Computed values

At the optB88-vdW level, Ta2Nb3Au in Cmmm (remark: doubtful: it includes the strain energy of another functional's geometry) shows an energy of mixing from Nb5Au and Ta5Au in the Cmmm structure of 19.26 meV/atom. According to r2SCAN+SOC, BiNbTi6 in Amm2, No. 38 has a density of states within about 0.4 eV of the Fermi level of 1.125 states/eV per atom. At the r2SCAN meta-GGA level, Ru2YLaSi2 in P4mm, No. 99 shows a density of states within about 0.4 eV of the Fermi level of 0.612 states/eV per atom. According to HSE06 hybrid DFT, beryllium substituting for silicon in C40 moly disilicide (1 of 18 replaced) has a theoretical widest gap near the Fermi level of 0.384 eV and a theoretical gap between filled and empty levels of 0.000 eV.